First-principles data

crystal, method, remark, result
tetragonal SrO2(001)/hexagonal CdBr2(0001) [4H polytype] heterojunction, r2SCAN+rVV10 with HSE06 band edges, -, valence band offset (film relative to the substrate) 1.82 eV; conduction band offset (film relative to the substrate) 2.64 eV
film of ScB12 on H-terminated diamond(001), r2SCAN with HSE06 band edges, this method failed its lab check, Schottky barrier height for electrons 4.92 eV; Schottky barrier height for holes 0.37 eV